We ran r²SCAN on Zr₂CO (space group Fd-3m) and found that its formation enthalpy is -1.97 eV/atom.